First-principles data

| Compound | Case | Method | Remark | Strain energy with respect to the stress-free structure [meV per formula unit] | Mean of the two in-plane principal stresses (tension taken as positive) [GPa] | Biaxial misfit strain (+ tensile, − compressive) [%] |
|---|---|---|---|---|---|---|
| perovskite SrTiO3 | (111) film clamped to the lattice of SrVO3, space group P-1 | LDA | not checked against measurements | 54.2 | -7.9 | -2.01 |